tetragonal NbFeRh<sub>2</sub> intermetallic (space group P4/mmm, no. 123) | r2SCAN | energy gain of the FM state over the most stable alternative spin configuration -21 meV per magnetic atom
cubic neptunium technetium carbide (NpTc<sub>3</sub>C) (space group Pm-3m, no. 221) | r2SCAN | energy gain of the FM state over the most stable alternative spin configuration 161 meV per magnetic atom
Lu5YNiCu3 (space group P4mm) | r2SCAN (remark: the magnetic order is undecided) | energy gain of the FM state over the most stable alternative spin configuration -1 meV per magnetic atom
Li2VO3 (space group C2/m) | r2SCAN+U | energy gain of the FM state over the most stable alternative spin configuration -13 meV per magnetic atom
cubic iron copper nitride (Fe<sub>3</sub>CuN) (space group Pm-3m, no. 221) | r2SCAN | energy gain of the FM state over the most stable alternative spin configuration 21 meV per magnetic atom
cubic LaRhBi intermetallic (space group F-43m, no. 216) | r2SCAN+rVV10 (remark: the magnetic order is undecided) | energy gain of the FM state over the most stable alternative spin configuration 1 meV per magnetic atom
tetragonal CrSI (space group P4<sub>2</sub>/mmc, no. 131) | r2SCAN+rVV10 | energy gain of the FM state over the most stable alternative spin configuration 6 meV per magnetic atom
monoclinic LiCu<sub>2</sub>(BF<sub>4</sub>)F<sub>4</sub> (space group P2<sub>1</sub>/c, no. 14) | r2SCAN+rVV10 | energy gain of the FM state over the most stable alternative spin configuration -5 meV per magnetic atom